DFT results

CsAuSe₃ (space group C2/c, No. 15), (001) surface plane, 7.1 Å thick film
functional: r2SCAN meta-GGA
ionisation energy: 5.0 eV

RaSb₂O₆ (space group P3̄1m, No. 162)
functional: DFT (PBEsol)
compression modulus: 91 GPa

Rb₄Zn₂PbSn (space group Amm2, No. 38)
functional: DFT (PBEsol)
orientationally averaged effective hole mass (harmonic average): 0.971 m0
Voigt–Reuss–Hill shear modulus: 6.34 GPa
polycrystalline Young's modulus (Hill): 16.45 GPa
νH: 0.297
longitudinal wave velocity of the polycrystalline aggregate: 2.259 km/s
polycrystalline shear wave velocity: 1.214 km/s

magnesium dicarbide (MgC₂) (space group P4₂/mnm, No. 136), Fe atom occupying a Mg lattice site (Fe_Mg), 1-in-16 replacement
functional: r2SCAN meta-GGA
energy of substitution: 2.6 eV

Sb₂SnSe₅ (space group P1, No. 1), neutral Se vacancy (V_Se) (site 2 of 5), 32-atom cell, chemical potentials of the pure elements
functional: r2SCAN meta-GGA
remark: doubtful: it includes the strain energy of another functional's geometry
ΔEf: 0.9 eV

dicesium sodium yttrium hexachloride (Cs₂NaYCl₆) (space group Fm3̄m, No. 225), Se atom occupying a Cl lattice site (Se_Cl), 1-in-24 replacement
functional: r2SCAN meta-GGA
lattice constant a: 10.79 Å
doped-site bond distance d_avg, averaged over the 2 nearest neighbours: 2.801 Å
per-atom volume change ΔV/V0: 1.056 %

In₄Al₃P₆As (space group R3m, No. 160), neutral P-on-In antisite defect (P_In) (site 2 of 4), 42-atom cell, chemical potentials of the pure elements
functional: r2SCAN+D3(BJ)-ATM
ΔEf: 2.7 eV

delafossite CuInO2 (space group R-3m), Au substituting for In, 1 in 7
functional: mBJ
total magnetization of the cell: 2 μB
largest on-site spin moment: 0.710 μB

K2Te5 (space group C2/m), neutral K vacancy, 28-atom cell, K-rich
functional: r2SCAN meta-GGA
ΔEf: 2.8 eV

MgIrZn (space group C2/m), neutral Zn-on-Mg antisite, 36-atom cell, from the pure elements
functional: r2SCAN meta-GGA
ΔEf: 0.8 eV

Pd₂Se₃ (space group Cmcm, No. 63), two-dimensional crystal, 1-layer slab
functional: DFT-LDA
ionisation energy: 4.9 eV

Y5Co2Pt (space group Fmmm), neutral Pt vacancy, 32-atom cell
functional: r2SCAN meta-GGA
density of states N(E) averaged over approximately EF ± 0.4 eV: 0.936 states/eV per atom